Simulation summary

Calculations on Sr2CdP2 (Cmc21) (carriers: both) with DFT-HSE06 yield a minimum same-k energy spacing from the lowest conduction band to the next near the conduction band minimum in HSE06 of 0.66 eV, a minimum vertical separation between the two lowest conduction bands near the CBM (HSE06, up to 5 eV) of 0.66 eV, a HSE06 hole effective mass along the lightest direction of 0.27 m_0, a HSE06 hole effective mass along the heaviest direction of 1.66 m_0, a valence-band DOS effective mass md* from HSE06 of 0.65 m_0 and an assured hole density-of-states effective mass (HSE06) of 0.65 m_0.

With DFT-HSE06, we obtain for Sc(C2H3O3N2)(OH)F (P-1) an εs of 3.8.

With DFT-r2SCAN, we obtain for defect chalcopyrite CdAl2S4 (I-4) a formation energy from the elements of -1.16 eV atom⁻¹.

Calculations on TlCuHfS3 (P21/m) (temperature: 300) with Boltzmann equation in r2SCAN yield a directionally averaged lattice thermal conductivity κL at 300 K from the r2SCAN phonon BTE of 1.15 W/(m K), a 300 K lattice thermal conductivity (LTC) in the lowest-κ direction from r2SCAN Boltzmann transport calculations of 0.54 W/(m K), a κL,max/κL,min at 300 K (r2SCAN, BTE) of 3.48, a mean relative phonon linewidth at 300 K (BTE, r2SCAN) of 4.80 % and a fraction of the phonon thermal conductivity carried by interband tunneling at 300 K (r2SCAN BTE) of 13.00 %.